First-principles data

1. Mo5Ta (P2/m), +2% [100] uniaxial strain, lateral dimensions fixed: r²SCAN calculated band gap 0.00 eV
2. CdMg3SeTe3 (P3m1): HSE06 mass density 4.168 g/cm^3, mean distance to the closest neighbouring atom 2.720 angstrom, unit-cell parameter a 4.510 angstrom, c-axis lattice parameter 14.64 angstrom, average distance from the Cd site to its 4 nearest neighbors 2.815 angstrom